First-principles data

Ti4GeN3 (No. 194) (j: 0.0, double counting: following, bands: pbesol, kelvin: 600) was studied in PBEsol+DMFT at 600 K with J = 0 eV, paramagnetic, where its calculated paramagnetic-phase band gap from dynamical mean-field theory equals 0.0 eV, its m*/m_band (DMFT) equals 1.16, its Sommerfeld coefficient γ per formula unit from DMFT equals 10.9 mJ/(mol K²), its largest PM-state long-lived site magnetic moment along one axis calculated with DMFT equals 0.07 μB and its maximum instantaneous local moment along a single axis (DMFT) equals 1.443 μB.